We ran r²SCAN on orthorhombic PbNb2O6 (lead niobium oxide) [Pbcn, no. 60] and found that its bulk modulus is 106 GPa.
When the (0001) surface of Li6LaAs3 [R-3m] is calculated with r²SCAN (remark: may be polar), the surface energy is 0.7 J/m2.
Experimentally, HfSiO4 (hafnon (zircon structure), I41/amd) has a formation enthalpy of -2050.6 kJ/mol (298 K, drop solution calorimetry). We ran r²SCAN on scheelite-type HfSiO4 and found that its formation energy is -3.4 eV/atom.
We ran HSE on trigonal HgGa2Si6Se2 [P-3m1, no. 164] (carriers: electrons) and found that its electron mass in HSE06 without spin-orbit coupling, in the lightest direction is 0.23 mₑ, its electron mass in HSE06 without spin-orbit coupling, in the heaviest direction is 7.65 mₑ, its assured density-of-states mass of the electrons in HSE06 without spin-orbit coupling is 2.14 mₑ, its complexity factor of the electrons in HSE06 without spin-orbit coupling is 15.8, its assured complexity factor of the electrons in HSE06 without spin-orbit coupling is 15.8 and its least vertical distance from the electrons' band to the next, near its edge, in HSE06 without spin-orbit coupling is 0.06 eV.
We ran r²SCAN on Cs4Rb2O [I4/mmm] and found that its density is 2.34 g/cm³, its energy above competing phases is 34 meV/atom, its cohesive energy is 1.49 eV/atom and its states at Fermi level is 0.44 per eV per atom.
When a (111) slab of cubic Bi3Pt3O11 (bismuth platinum oxide) [Pn-3, no. 201] is calculated with r²SCAN, the surface energy is 1.5 J/m2.
We ran HSE on orthorhombic GaHfNbO6 (gallium hafnium niobium oxide) [Pna2_1, no. 33] and found that its net magnetic moment is 0.0 μB/atom.
We ran r2SCAN+rVV10 on cubic Co-Ni-Be compound CoNi3Be4 [Im-3m, no. 229] and found that its density is 6.60 g/cm³, its energy above competing phases is -7 meV/atom, its cohesive energy is 4.83 eV/atom and its states at Fermi level is 0.14 per eV per atom.
We ran r²SCAN on Zn2TeO5 [Cmcm] and found that its shear modulus is 53 GPa and its Young's modulus is 141 GPa.
We ran HSE on KNbO2 [P-6m2] and found that its calculated band gap is 1.8 eV.
When Pb2Be4O7 [P63mc] is calculated with HSE, the calculated least direct gap is 4.25 eV.
When triclinic Tl4TiSnO6 (thallium titanium tin oxide) [P-1, no. 2] is calculated with r2SCAN+U, the shear modulus is 19 GPa and the Young's modulus is 49 GPa.